Computed values

With r2SCAN meta-GGA, we obtain for a (010) slab of GaIrYLa (roughly 10 angstroms thick, using the ordered phase's crystallographic axes) a N(E) within ~0.2 eV of EF of 0.759 states/eV per atom.
Calculations on U3LaAs4 (#221) with r2SCAN meta-GGA yield an atomic volume of 27 Å³ per atom.
With SevenNet-l3i5 (machine-learned potential), we obtain for AlFeMnB2 (#12) a formation energy of -0.5 eV/atom.
Calculations on Cd2Ge2PAs3 (#5) with rSCAN yield a formation energy of -0.1 eV/atom.